compound; case; method; remark; result
adsorbate-free Cu(111) surface; ordered monolayer of the phosphonic acid C6H7O3P (R-PO(OH)2 → RPO3* + H2, R = phenyl), molecular coverage 3.64 nm⁻², 1 per periodic cell; r2SCAN+rVV10 on rev-vdW-DF2 geometries; "this kind of calculation missed its lab check; such changes were mostly too negative"; work-function modification Δϕ due to the coating -0.84 eV
hydroxyl-covered (0001) plane of α-phase Al2O3 with 15.3 × 10¹⁴ bridging OH groups per cm²; ordered monolayer of the silanetriol C2H8O3Si (O-H* + R-Si(OH)3 → O-Si(OH)2R* + H2O, R = ethyl), molecular coverage 5.11 nm⁻², 1 per periodic cell; rev-vdW-DF2; "this kind of calculation missed its lab check; such changes were mostly too negative; the silanes aren't cross-linked"; surface-dipole contribution to the work function change on coating (vacuum-level step, no band bending) 0.98 eV